Computed values

1. amorphous phase of Co₆₅W₃₅, melt-quenched, ferromagnetic initial moments, static lattice: LDA + Kubo-Greenwood on PBEsol geometries (remark: the same calculation in PBEsol missed its lab check on glasses; not fully relaxed; a learned potential made the glass) residual resistivity of one spin channel alone (spin parallel to the starting moments) 230 μΩ cm, residual resistivity of one spin channel alone (spin antiparallel to the starting moments) 240 μΩ cm
2. V₃Si (space group Pm3̄n), V lattice sites left vacant at random, defect site fraction 6.2/100 overall, 8% on V sites, FM initial guess, static ions, mean over x, y and z: PBEsol + Kubo-Greenwood residual resistivity of one spin channel alone (spin parallel to the starting moments) 210 μΩ cm, residual resistivity of one spin channel alone (spin antiparallel to the starting moments) 210 μΩ cm
3. amorphous phase of Co₆₅Ti₃₅, melt-quenched, ferromagnetic initial moments, static lattice: PBEsol + Kubo-Greenwood (remark: this method missed its lab check on glasses; a learned potential made the glass) residual resistivity of one spin channel alone (spin parallel to the starting moments) 310 μΩ cm, residual resistivity of one spin channel alone (spin antiparallel to the starting moments) 290 μΩ cm
4. Cu (space group Fm3̄m), Mo randomly substituted for Cu, defect-to-lattice-site ratio 5.8:100, initial spin moments aligned parallel, no thermal displacements, directional average: r2SCAN + Kubo-Greenwood on PBEsol geometries (remark: this functional tends to overestimate metals' moments; relaxed without spin) residual resistivity of one spin channel alone (spin parallel to the starting moments) 180 μΩ cm, residual resistivity of one spin channel alone (spin antiparallel to the starting moments) 180 μΩ cm